Computed values

BaSrRu2O6 (space group Imm2, orthorhombic) / DFT (LDA) / density of states within about 0.2 eV of the Fermi level: 0.709 states/eV per atom / spin polarisation near the Fermi level: 1.64 % / largest spin moment on one atom: 0.888 μB
W2MoCo3 (space group Pmm2, orthorhombic), -2.4% biaxial strain in the (010) plane / HISS (remark: doubtful: the k-mesh, or the interpolation on it, may be too coarse) / density of states within about 0.2 eV of the Fermi level: 0.554 states/eV per atom
Ti2Au3 (space group Cmcm, orthorhombic), on the lattice of Ti2Pd3 / DFT-r2SCAN / density of states within about 0.2 eV of the Fermi level: 0.483 states/eV per atom / spin polarisation near the Fermi level: 36.04 % / largest spin moment on one atom: 0.711 μB
TaSn2SSe5 (space group P3m1) / r²SCAN+D3(BJ) / density of states within about 0.2 eV of the Fermi level: 0.266 states/eV per atom
W3Mo2N5 (space group Cm) / WC / density of states within about 0.2 eV of the Fermi level: 0.528 states/eV per atom
Ti8Ir (space group I4/mmm, tetragonal) / DFT-r2SCAN / density of states within about 0.2 eV of the Fermi level: 1.677 states/eV per atom
WNi7 (space group P-6m2, hexagonal) / DFT (LDA) / density of states within about 0.2 eV of the Fermi level: 0.918 states/eV per atom
V3B2 (space group P4/mbm), -1.6% biaxial strain in the (001) plane / DFT (LDA) / density of states within about 0.2 eV of the Fermi level: 0.340 states/eV per atom